Relaxed structures from a DFT study of a Si vacancy near the interface of Al2O3 on 4H-SiC(0001)

They can include metastable forms and reference structures, such as a clean host or a free molecule. Learned potentials proposed many of the starting structures, and made any amorphous part.

A periodic cell (Al50C75H4O81Si74, charge -3, net moment 1 μB), relaxed in r2SCAN:
284
Lattice="11.0974 0 0 -0.4268 11.0892 0 0.2194 0.2714 24.2736" pbc="T T T"
C 8.164 0.781 0.113
C 10.315 3.064 0.212
C 7.3 3.731 0.202
C 4.265 4.425 0.164
C 6.471 6.641 0.215
C 0.425 8.19 0.198
C 5.571 9.613 0.168
C 0.043 0.076 0.284
C 5.159 1.502 0.303
C 3.418 7.498 0.266
C 8.664 8.897 0.255
C 2.573 10.461 0.275
C 2.198 2.321 0.373
C 1.279 5.222 0.37
C 9.447 5.963 0.416
Si 6.469 0.251 0.809
Si 8.594 2.506 0.793
Si 5.591 3.256 0.842
Si 4.726 6.175 0.771
Si 6.877 8.386 0.796
Si 0.444 1.824 0.89
Si 7.717 5.433 0.903
Si 1.693 7 0.869
Si 3.91 9.192 0.903
Si 0.858 9.884 0.884
Si 8.987 10.667 0.858
Si 3.478 1.056 0.982
Si 2.624 4.04 1.005
Si 9.901 7.684 0.99
Si 10.692 4.726 1.054
C 6.457 0.286 2.712
C 8.592 2.51 2.71
C 5.587 3.26 2.733
C 4.723 6.213 2.697
C 6.894 8.427 2.703
C 9.011 10.655 2.745
C 3.461 1.046 2.816
C 0.479 1.792 2.774
C 2.606 4.013 2.842
C 7.72 5.457 2.777
C 1.739 6.953 2.762
C 9.872 7.695 2.832
C 3.875 9.193 2.763
C 0.899 9.915 2.761
C 10.706 4.73 2.876
Si 1.747 0.544 3.426
Si 9.855 1.29 3.402
Si 6.881 2.023 3.368
Si 3.903 2.775 3.442
Si 8.983 4.222 3.44
Si 6.006 4.984 3.396
Si 3.036 5.75 3.424
Si 8.149 7.191 3.41
Si 5.17 7.939 3.372
Si 2.171 8.68 3.417
Si 10.287 9.43 3.427
Si 7.302 10.154 3.389
Si 4.334 10.896 3.431
Si 0.898 3.5 3.468
Si 0.051 6.469 3.469
C 6.877 2.032 5.241
C 1.753 0.545 5.303
C 9.86 1.29 5.292
C 3.895 2.767 5.313
C 0.903 3.5 5.332
C 8.998 4.237 5.315
C 6.01 4.99 5.284
C 3.037 5.735 5.307
C 0.05 6.463 5.335
C 8.152 7.199 5.282
C 5.165 7.941 5.26
C 2.173 8.677 5.277
C 10.289 9.431 5.303
C 7.301 10.156 5.267
C 4.32 10.896 5.293
Si 3.476 1.027 5.942
Si 0.473 1.769 5.944
Si 8.561 2.51 5.941
Si 5.613 3.255 5.933
Si 2.618 4.003 5.945
Si 7.718 5.484 5.937
Si 4.748 6.234 5.941
Si 9.853 7.704 5.943
Si 6.856 8.446 5.928
Si 0.909 9.902 5.947
Si 8.992 10.651 5.935
Si 6.451 0.295 5.971
Si 10.71 4.736 5.954
Si 1.761 6.968 5.962
Si 3.896 9.174 5.99
C 6.486 0.402 7.745
C 6.992 8.309 7.745
C 3.47 1.033 7.81
C 0.482 1.773 7.818
C 8.591 2.522 7.82
C 5.599 3.276 7.813
C 2.613 3.995 7.821
C 10.716 4.733 7.827
C 7.73 5.477 7.815
C 4.74 6.225 7.82
C 1.753 6.927 7.836
C 9.868 7.707 7.816
C 3.786 9.126 7.773
C 0.897 9.912 7.822
C 9 10.661 7.809
Si 8.085 0.765 8.427
Si 5.219 1.48 8.412
Si 2.205 2.258 8.438
Si 10.282 3.001 8.43
Si 7.31 3.762 8.445
Si 4.329 4.501 8.433
Si 9.434 5.987 8.446
Si 3.483 7.504 8.447
Si 0.486 8.177 8.446
Si 2.669 10.367 8.44
Si 10.713 11.125 8.43
Si 1.328 5.223 8.452
Si 6.439 6.724 8.481
Si 8.551 8.946 8.462
C 8.122 0.781 10.342
C 5.182 1.546 10.302
C 10.277 2.988 10.314
C 4.324 4.489 10.33
C 9.459 5.995 10.324
C 0.488 8.163 10.35
C 8.566 8.932 10.345
C 10.721 11.117 10.316
C 2.199 2.276 10.353
C 7.324 3.787 10.368
C 1.331 5.203 10.36
C 6.467 6.698 10.378
C 3.458 7.447 10.363
C 2.613 10.417 10.366
C 5.59 9.667 10.723
Si 3.498 1.053 10.936
Si 0.476 1.757 10.891
Si 8.558 2.489 10.875
Si 5.614 3.26 10.901
Si 2.626 3.999 10.929
Si 10.701 4.721 10.943
Si 4.755 6.224 10.947
Si 0.913 9.892 10.937
Si 8.986 10.652 10.902
Si 6.409 0.278 11.009
Si 7.787 5.522 11.036
Si 1.766 6.921 10.953
Si 9.86 7.723 10.953
Si 3.916 9.174 10.981
Si 6.839 8.443 11.074
H 0.501 1.711 12.371
H 4.697 6.165 12.444
O 10.616 4.638 12.532
O 3.626 1.16 12.636
O 8.456 2.451 12.556
O 5.6 3.237 12.586
O 2.768 4.018 12.624
O 1.829 6.856 12.634
O 9.795 7.861 12.624
O 0.85 9.708 12.602
O 9.087 10.724 12.552
O 6.231 0.586 12.705
O 8.079 5.594 12.691
O 6.991 8.151 12.663
O 3.612 9.237 12.68
Al 4.253 10.856 13.441
Al 4.035 2.937 13.526
Al 9.301 4.093 13.592
Al 8.21 7.353 13.575
Al 2.053 8.517 13.622
Al 9.572 1.047 13.743
Al 6.873 2.25 13.662
Al 10.19 9.44 13.652
Al 2.545 5.451 13.883
O 10.312 2.626 14.139
O 10.469 11.122 14.437
O 7.998 1.007 14.637
O 7.707 3.709 14.597
O 8.767 8.864 14.635
O 5.097 1.977 14.652
O 3.925 4.422 14.717
O 2.884 7.097 14.726
O 2.713 10.198 14.654
O 0.505 8.779 14.767
O 2.001 1.675 14.932
Al 1.085 11.049 14.86
Al 0.69 2.815 15.038
O 1.269 4.56 14.954
O 9.748 5.207 15.034
O 5.148 10.474 15.14
O 7.646 6.792 15.264
Al 7.941 5.09 15.695
Al 6.686 11.179 15.78
Al 0.126 5.492 15.944
Al 3.809 9.627 16.056
Al 4.715 1.369 16.232
Al 8.157 8.366 16.208
Al 4.424 4.391 16.394
Al 2.835 7.163 16.471
O 10.939 2.398 16.64
O 0.961 6.889 16.617
Al 0.371 8.621 16.571
O 0.575 10.651 16.626
O 6.204 4.386 16.77
O 4.53 8.006 16.82
O 6.375 1.369 16.901
O 2.311 8.875 16.877
O 7.362 10 16.898
O 4.034 2.775 17.133
O 3.474 11.116 17.067
O 9.705 8.453 17.162
O 8.864 5.042 17.311
O 3.242 5.537 17.266
Al 0.217 0.928 17.519
O 0.323 4.712 17.624
Al 6.827 2.942 17.668
Al 10.015 3.57 17.738
O 7.285 7.442 17.727
Al 1.909 10.436 17.863
O 8.504 2.616 18.076
Al 5.619 7.773 18.197
Al 8.629 6.454 18.346
O 1.816 1.103 18.369
Al 1.857 5.176 18.392
O 9.643 11.244 18.53
Al 3.257 2.111 18.563
O 0.574 9.06 18.636
Al 7.119 10.303 18.676
O 5.538 9.475 18.89
Al 9.897 9.043 18.973
O 2.357 3.559 19.189
O 10.588 2.657 19.254
Al 9.133 1.47 19.39
O 6.149 3.45 19.353
O 9.812 7.213 19.412
O 2.672 10.019 19.378
O 4.582 1.19 19.48
O 5.349 6.452 19.513
O 7.355 0.8 19.552
O 8.188 9.293 19.608
O 1.682 6.433 19.677
Al 4.299 10.472 19.66
O 8.121 5.493 19.759
Al 1.778 8.413 19.83
Al 6.46 5.105 19.935
Al 0.99 2.84 20.097
Al 5.907 2.043 20.449
O 3.386 8.128 20.582
Al 9.422 6.269 20.917
O 10.204 9.697 20.938
O 1.501 1.369 21.026
Al 4.421 6.89 21.064
O 9.602 1.153 21.192
O 0.675 4.177 21.185
Al 1.498 5.807 21.423
Al 8.517 9.179 21.406
O 4.518 10.321 21.426
Al 11.141 0.261 21.479
O 1.365 9.058 21.521
O 4.411 2.557 21.599
O 3.415 5.465 21.59
O 11.009 6.835 21.726
O 8.276 7.386 21.701
O 7.196 2.333 21.782
O 6.441 5.14 21.774
O 5.732 7.875 21.842
O 9.245 4.679 22.005
Al 3.024 9.332 22.031
O 7.267 10.352 21.959
Al 2.966 1.442 22.119
Al 8.253 0.936 22.384
Al 7.65 3.949 22.519
Al -0.008 8.508 22.538
Al 5.752 9.593 22.487
Al 3.925 4.061 22.62
Al 6.88 6.779 22.569
Al 10.842 4.198 22.737
O 2.743 10.958 23.011
O 0.378 0.357 23.129
O 3.52 8.029 23.103
O 9.363 9.138 23.107
O 2.585 2.818 23.165
O 1.226 5.257 23.21
H 5.354 1.762 23.483
H 9.718 6.283 23.603

A periodic cell (Al50C75H4O81Si74, charge -2), relaxed in r2SCAN:
284
Lattice="11.0974 0 0 -0.4268 11.0892 0 0.2194 0.2714 24.2736" pbc="T T T"
C 8.167 0.777 0.113
C 10.318 3.061 0.214
C 7.303 3.726 0.201
C 4.268 4.42 0.165
C 6.474 6.637 0.213
C 0.428 8.188 0.197
C 5.574 9.61 0.168
C 0.047 0.072 0.284
C 5.162 1.498 0.304
C 3.42 7.495 0.267
C 8.667 8.894 0.253
C 2.576 10.458 0.275
C 2.201 2.317 0.374
C 1.282 5.218 0.371
C 9.449 5.96 0.415
Si 6.472 0.247 0.803
Si 8.596 2.502 0.789
Si 5.595 3.252 0.838
Si 4.729 6.171 0.764
Si 6.88 8.382 0.788
Si 0.448 1.821 0.886
Si 7.719 5.429 0.897
Si 1.695 6.997 0.865
Si 3.913 9.189 0.898
Si 0.861 9.879 0.88
Si 8.99 10.664 0.853
Si 3.481 1.053 0.98
Si 2.627 4.037 1.002
Si 9.905 7.681 0.984
Si 10.695 4.723 1.051
C 6.461 0.281 2.712
C 8.594 2.506 2.712
C 5.591 3.255 2.736
C 4.726 6.208 2.695
C 6.898 8.422 2.699
C 9.016 10.652 2.744
C 3.465 1.041 2.819
C 0.483 1.788 2.774
C 2.61 4.009 2.843
C 7.722 5.452 2.774
C 1.742 6.95 2.764
C 9.876 7.691 2.829
C 3.881 9.188 2.763
C 0.904 9.911 2.764
C 10.709 4.726 2.876
Si 1.75 0.541 3.423
Si 9.859 1.287 3.397
Si 6.884 2.016 3.361
Si 3.906 2.771 3.439
Si 8.986 4.22 3.434
Si 6.009 4.98 3.39
Si 3.039 5.745 3.419
Si 8.155 7.185 3.399
Si 5.176 7.931 3.36
Si 2.177 8.676 3.411
Si 10.291 9.426 3.421
Si 7.309 10.147 3.377
Si 4.338 10.892 3.421
Si 0.901 3.497 3.464
Si 0.052 6.465 3.464
C 6.879 2.026 5.248
C 1.758 0.542 5.304
C 9.864 1.289 5.291
C 3.897 2.761 5.315
C 0.905 3.498 5.332
C 8.999 4.234 5.314
C 6.012 4.984 5.283
C 3.038 5.73 5.306
C 0.051 6.462 5.333
C 8.158 7.192 5.271
C 5.171 7.932 5.253
C 2.179 8.673 5.284
C 10.294 9.428 5.302
C 7.309 10.15 5.26
C 4.327 10.889 5.296
Si 6.463 0.285 5.937
Si 3.476 1.025 5.939
Si 0.476 1.768 5.941
Si 8.568 2.51 5.935
Si 5.613 3.253 5.928
Si 2.618 3.999 5.943
Si 7.72 5.483 5.931
Si 4.748 6.225 5.934
Si 9.853 7.701 5.937
Si 6.866 8.436 5.921
Si 0.911 9.901 5.941
Si 9.001 10.65 5.927
Si 10.711 4.734 5.95
Si 1.761 6.96 5.955
Si 3.908 9.161 5.955
C 6.507 0.431 7.739
C 6.963 8.337 7.726
C 3.473 1.03 7.815
C 0.484 1.771 7.819
C 8.586 2.526 7.817
C 5.606 3.265 7.81
C 2.614 3.992 7.822
C 10.714 4.733 7.825
C 7.728 5.483 7.811
C 4.741 6.214 7.817
C 1.748 6.931 7.832
C 9.862 7.707 7.813
C 3.758 9.103 7.768
C 0.909 9.903 7.82
C 9.011 10.659 7.806
Si 8.119 0.771 8.446
Si 5.201 1.49 8.436
Si 2.201 2.26 8.445
Si 10.286 3.002 8.434
Si 4.327 4.494 8.439
Si 9.43 5.989 8.446
Si 8.53 8.947 8.449
Si 10.72 11.126 8.435
Si 7.309 3.769 8.453
Si 1.326 5.218 8.457
Si 6.437 6.744 8.468
Si 3.477 7.467 8.468
Si 0.478 8.175 8.452
Si 2.658 10.385 8.466
C 8.119 0.787 10.346
C 5.175 1.552 10.31
C 10.273 2.989 10.315
C 4.32 4.492 10.333
C 9.453 5.998 10.32
C 0.48 8.164 10.35
C 8.555 8.938 10.334
C 10.719 11.118 10.318
C 2.195 2.278 10.356
C 7.318 3.793 10.371
C 1.325 5.205 10.362
C 6.46 6.71 10.365
C 3.451 7.447 10.371
C 2.605 10.421 10.372
C 5.57 9.682 10.687
Si 3.489 1.058 10.95
Si 0.471 1.76 10.898
Si 8.555 2.498 10.885
Si 5.61 3.268 10.915
Si 2.621 4.003 10.938
Si 10.691 4.726 10.945
Si 0.903 9.889 10.946
Si 8.983 10.654 10.907
Si 6.401 0.29 11.019
Si 7.78 5.535 11.035
Si 4.755 6.226 10.951
Si 1.755 6.921 10.963
Si 9.848 7.727 10.953
Si 3.901 9.178 10.995
Si 6.834 8.45 11.055
H 0.499 1.714 12.375
H 4.708 6.171 12.446
O 10.598 4.645 12.532
O 3.618 1.16 12.639
O 8.448 2.453 12.557
O 5.59 3.232 12.594
O 2.763 4.021 12.627
O 1.823 6.86 12.638
O 9.777 7.872 12.619
O 6.966 8.187 12.648
O 0.851 9.703 12.602
O 9.082 10.729 12.552
O 6.223 0.573 12.702
O 8.053 5.623 12.684
O 3.621 9.244 12.682
Al 4.02 2.933 13.543
Al 4.244 10.867 13.469
Al 9.302 4.095 13.609
Al 8.181 7.374 13.572
Al 2.046 8.517 13.637
Al 6.872 2.257 13.675
Al 10.188 9.438 13.665
Al 9.571 1.045 13.752
Al 2.54 5.45 13.899
O 10.312 2.626 14.136
O 10.475 11.123 14.431
O 7.992 1.009 14.634
O 5.089 1.956 14.648
O 7.703 3.718 14.593
O 8.75 8.875 14.631
O 3.921 4.417 14.724
O 2.882 7.1 14.728
O 2.712 10.204 14.652
O 0.498 8.773 14.77
O 2.007 1.693 14.915
Al 1.088 11.066 14.87
Al 0.687 2.823 15.043
O 1.26 4.567 14.955
O 9.743 5.21 15.037
O 5.152 10.465 15.141
O 7.635 6.799 15.257
Al 7.93 5.098 15.701
Al 6.686 11.178 15.783
Al 0.119 5.498 15.953
Al 3.813 9.626 16.063
Al 4.719 1.374 16.244
Al 8.153 8.369 16.212
Al 4.425 4.397 16.402
Al 2.834 7.166 16.476
O 10.94 2.398 16.637
O 0.962 6.891 16.622
Al 0.371 8.622 16.579
O 0.578 10.665 16.625
O 6.209 4.388 16.765
O 4.529 8.006 16.823
O 6.38 1.374 16.898
O 2.31 8.881 16.872
O 7.363 10.002 16.901
O 4.038 2.78 17.137
O 3.476 11.119 17.064
O 9.704 8.456 17.158
O 8.864 5.046 17.31
O 3.242 5.54 17.267
Al 0.219 0.937 17.534
O 0.323 4.713 17.626
Al 6.832 2.946 17.672
Al 10.016 3.571 17.74
O 7.286 7.442 17.724
Al 1.91 10.441 17.865
O 8.508 2.617 18.079
Al 5.621 7.774 18.199
Al 8.631 6.457 18.349
O 1.822 1.108 18.373
Al 1.857 5.178 18.395
O 9.645 11.238 18.535
Al 3.262 2.117 18.571
O 0.575 9.063 18.63
Al 7.119 10.303 18.68
O 5.538 9.476 18.89
Al 9.896 9.05 18.971
O 10.598 2.645 19.247
O 2.361 3.563 19.192
Al 9.136 1.467 19.392
O 6.152 3.45 19.352
O 9.815 7.217 19.412
O 2.674 10.017 19.375
O 4.585 1.19 19.479
O 5.352 6.451 19.512
O 7.357 0.801 19.554
O 8.187 9.292 19.609
O 1.682 6.435 19.678
Al 4.299 10.471 19.661
O 8.125 5.494 19.761
Al 1.778 8.413 19.829
Al 6.463 5.105 19.935
Al 0.995 2.838 20.098
Al 5.912 2.04 20.447
O 3.386 8.127 20.584
Al 9.426 6.271 20.917
O 10.206 9.695 20.941
O 1.506 1.367 21.029
Al 4.422 6.888 21.059
O 9.607 1.154 21.194
O 0.676 4.176 21.184
Al 1.5 5.807 21.422
Al 8.518 9.178 21.405
O 4.517 10.322 21.427
Al 11.146 0.259 21.48
O 1.367 9.062 21.52
O 4.415 2.555 21.6
O 3.417 5.464 21.592
O 11.013 6.833 21.728
O 8.279 7.386 21.704
O 7.199 2.331 21.784
O 6.441 5.138 21.775
O 5.731 7.873 21.842
O 9.246 4.678 22.007
Al 3.026 9.329 22.029
O 7.269 10.351 21.96
Al 2.972 1.439 22.118
Al 8.255 0.935 22.38
Al 7.652 3.947 22.516
Al -0.006 8.509 22.531
Al 5.753 9.591 22.482
Al 3.929 4.059 22.616
Al 6.881 6.777 22.565
Al 10.843 4.195 22.734
O 2.748 10.955 23.016
O 0.385 0.353 23.131
O 3.521 8.03 23.107
O 9.366 9.138 23.108
O 2.591 2.813 23.168
O 1.228 5.252 23.212
H 5.355 1.759 23.484
H 9.722 6.279 23.602

A periodic cell (Al50C75H4O81Si74, charge +1, net moment 1 μB), relaxed in r2SCAN:
284
Lattice="11.0974 0 0 -0.4268 11.0892 0 0.2194 0.2714 24.2736" pbc="T T T"
C 8.176 0.775 0.127
C 10.324 3.061 0.224
C 7.314 3.726 0.212
C 4.285 4.42 0.182
C 6.485 6.637 0.224
C 0.439 8.191 0.206
C 5.585 9.609 0.186
C 0.057 0.069 0.3
C 5.177 1.496 0.324
C 3.43 7.498 0.29
C 8.676 8.894 0.264
C 2.589 10.46 0.295
C 2.214 2.318 0.378
C 1.292 5.22 0.378
C 9.461 5.96 0.425
Si 6.487 0.243 0.808
Si 8.604 2.5 0.791
Si 5.611 3.25 0.845
Si 4.742 6.173 0.767
Si 6.891 8.381 0.786
Si 0.458 1.822 0.881
Si 7.732 5.428 0.895
Si 1.704 7.002 0.87
Si 3.925 9.19 0.911
Si 0.876 9.877 0.888
Si 8.997 10.662 0.859
Si 3.492 1.055 0.986
Si 2.638 4.038 0.999
Si 9.918 7.68 0.983
Si 10.706 4.721 1.05
C 6.473 0.272 2.74
C 8.597 2.499 2.734
C 4.744 6.212 2.719
C 6.914 8.417 2.719
C 3.476 1.043 2.833
C 0.493 1.786 2.779
C 5.609 3.247 2.759
C 2.622 4.011 2.848
C 7.738 5.449 2.788
C 1.759 6.958 2.785
C 9.891 7.687 2.842
C 3.903 9.187 2.794
C 0.925 9.906 2.787
C 9.023 10.646 2.768
C 10.722 4.723 2.884
Si 1.759 0.544 3.419
Si 9.872 1.286 3.393
Si 6.892 1.999 3.383
Si 3.915 2.776 3.436
Si 9.003 4.21 3.428
Si 6.024 4.975 3.385
Si 3.051 5.745 3.415
Si 8.172 7.18 3.389
Si 5.2 7.935 3.366
Si 2.204 8.68 3.431
Si 10.309 9.423 3.416
Si 7.317 10.136 3.383
Si 4.346 10.897 3.421
Si 0.915 3.494 3.458
Si 0.072 6.459 3.458
C 1.76 0.548 5.309
C 9.871 1.285 5.296
C 6.876 1.987 5.313
C 3.903 2.772 5.32
C 0.919 3.496 5.337
C 9.017 4.215 5.317
C 6.029 4.979 5.287
C 3.055 5.736 5.31
C 0.082 6.455 5.336
C 8.19 7.174 5.293
C 5.206 7.944 5.316
C 2.225 8.687 5.343
C 10.311 9.423 5.306
C 7.311 10.13 5.322
C 4.323 10.904 5.307
Si 3.463 1.049 5.93
Si 0.48 1.773 5.938
Si 8.576 2.494 5.935
Si 5.612 3.253 5.924
Si 2.625 4.008 5.939
Si 10.73 4.726 5.943
Si 7.744 5.449 5.903
Si 4.758 6.216 5.914
Si 9.898 7.689 5.909
Si 6.932 8.39 5.896
Si 0.922 9.914 5.937
Si 9.023 10.653 5.91
Si 6.433 0.255 5.971
Si 1.787 6.963 5.954
Si 3.942 9.202 5.979
C 3.442 1.071 7.812
C 0.466 1.775 7.823
C 8.542 2.483 7.823
C 5.607 3.277 7.81
C 2.621 4.024 7.827
C 10.727 4.729 7.826
C 7.76 5.473 7.782
C 4.771 6.264 7.795
C 1.799 6.985 7.837
C 9.885 7.687 7.783
C 0.909 9.914 7.819
C 8.975 10.641 7.788
C 6.338 0.159 7.892
C 4.027 9.296 7.908
Si 5.142 1.551 8.444
Si 10.268 2.991 8.445
Si 4.332 4.513 8.449
Si 9.458 5.974 8.437
Si 6.486 6.664 8.408
Si 8.63 8.91 8.395
Si 10.716 11.132 8.444
Si 8.079 0.739 8.459
Si 2.178 2.297 8.457
Si 7.303 3.764 8.463
Si 1.343 5.245 8.469
Si 3.518 7.519 8.476
Si 0.493 8.193 8.457
Si 2.604 10.454 8.473
C 5.279 9.974 8.588
C 5.504 9.751 10.131
C 8.543 8.955 10.244
C 8.097 0.804 10.337
C 5.148 1.599 10.303
C 10.257 3.002 10.324
C 4.32 4.527 10.338
C 9.444 6.017 10.3
C 6.453 6.757 10.252
C 0.462 8.181 10.343
C 10.705 11.131 10.321
C 2.183 2.307 10.366
C 7.309 3.828 10.373
C 1.314 5.227 10.374
C 3.443 7.475 10.358
C 2.572 10.46 10.366
Si 6.372 0.329 10.94
Si 0.461 1.779 10.911
Si 8.541 2.526 10.908
Si 5.609 3.302 10.933
Si 10.669 4.744 10.945
Si 4.758 6.265 10.925
Si 9.829 7.735 10.941
Si 6.817 8.497 10.862
Si 3.858 9.211 10.922
Si 8.97 10.681 10.895
Si 3.47 1.093 10.977
Si 2.614 4.03 10.958
Si 7.762 5.593 11.004
Si 1.737 6.943 10.972
Si 0.884 9.898 10.966
H 0.492 1.722 12.384
H 4.814 6.249 12.413
O 10.517 4.701 12.526
O 6.835 8.42 12.468
O 9.05 10.739 12.526
O 6.173 0.317 12.566
O 8.433 2.448 12.567
O 5.606 3.217 12.601
O 2.773 4.038 12.636
O 7.87 5.845 12.612
O 1.808 6.89 12.632
O 9.678 7.947 12.58
O 3.826 9.287 12.562
O 0.866 9.678 12.605
O 3.631 1.174 12.652
Al 7.995 7.517 13.495
Al 4.261 10.816 13.452
Al 4.015 2.914 13.572
Al 9.553 1.046 13.746
Al 9.394 4.08 13.712
Al 1.931 8.462 13.712
Al 10.125 9.441 13.691
Al 6.903 2.4 13.767
Al 2.542 5.42 13.954
O 10.346 2.609 14.14
O 10.477 11.122 14.391
O 7.949 1.049 14.6
O 5.161 1.978 14.639
O 7.749 3.812 14.567
O 8.613 8.966 14.583
O 2.687 10.108 14.568
O 3.927 4.403 14.737
O 2.845 7.082 14.734
O 0.403 8.718 14.775
O 2.046 1.694 14.877
Al 1.093 11.076 14.863
O 1.253 4.557 14.969
Al 0.716 2.807 15.08
O 9.765 5.244 15.057
O 5.14 10.47 15.111
O 7.592 6.855 15.196
Al 7.938 5.18 15.713
Al 6.676 11.186 15.77
Al 0.129 5.503 15.998
Al 3.81 9.617 16.043
Al 4.738 1.393 16.242
Al 8.123 8.398 16.203
Al 4.44 4.406 16.425
Al 2.831 7.17 16.497
O 10.954 2.393 16.639
Al 0.353 8.617 16.61
O 0.577 10.687 16.601
O 6.232 4.39 16.746
O 0.969 6.894 16.652
O 4.521 8.01 16.811
O 2.296 8.891 16.828
O 6.396 1.386 16.892
O 7.348 10.02 16.895
O 3.458 11.128 16.991
O 4.047 2.785 17.135
O 9.681 8.467 17.134
O 8.876 5.078 17.309
O 3.249 5.541 17.27
Al 0.228 0.945 17.569
O 0.337 4.705 17.645
Al 6.848 2.956 17.689
O 7.279 7.443 17.696
Al 10.029 3.575 17.759
Al 1.918 10.448 17.838
O 8.526 2.628 18.09
Al 5.619 7.78 18.195
O 1.844 1.099 18.373
Al 1.873 5.173 18.418
Al 8.633 6.487 18.356
O 9.649 11.216 18.541
Al 3.276 2.119 18.579
O 0.568 9.074 18.608
Al 7.109 10.313 18.681
O 5.534 9.478 18.886
Al 9.885 9.087 18.973
O 10.632 2.608 19.234
O 2.375 3.559 19.205
O 2.698 9.983 19.325
Al 9.146 1.458 19.404
O 6.158 3.458 19.353
O 9.817 7.247 19.414
O 4.596 1.183 19.471
O 5.354 6.459 19.509
O 7.361 0.812 19.556
O 8.172 9.298 19.609
O 1.691 6.44 19.681
Al 4.301 10.465 19.672
O 8.131 5.512 19.762
Al 1.772 8.427 19.83
Al 6.471 5.114 19.94
Al 1.011 2.834 20.116
Al 5.926 2.038 20.446
O 3.363 8.125 20.624
Al 9.436 6.289 20.917
O 10.196 9.696 20.946
O 1.523 1.362 21.045
Al 4.423 6.889 21.053
O 9.622 1.154 21.204
O 0.681 4.18 21.189
Al 1.511 5.814 21.427
Al 8.509 9.181 21.405
O 4.506 10.325 21.437
Al 11.162 0.253 21.491
O 1.36 9.121 21.517
O 4.433 2.549 21.605
O 3.427 5.467 21.604
O 11.029 6.85 21.73
O 8.283 7.393 21.712
O 7.211 2.334 21.791
O 6.445 5.139 21.782
O 5.725 7.874 21.856
O 9.253 4.69 22.016
Al 3.02 9.33 22.05
O 7.266 10.356 21.972
Al 2.994 1.436 22.126
Al 8.264 0.936 22.382
Al 7.662 3.951 22.514
Al -0.006 8.528 22.523
Al 5.748 9.594 22.487
Al 3.952 4.06 22.613
Al 6.884 6.779 22.565
Al 10.846 4.199 22.734
O 2.764 10.959 23.047
O 0.389 0.331 23.149
O 3.523 8.048 23.14
O 9.366 9.141 23.122
O 2.613 2.814 23.178
O 1.229 5.257 23.223
H 5.373 1.757 23.503
H 9.735 6.279 23.611
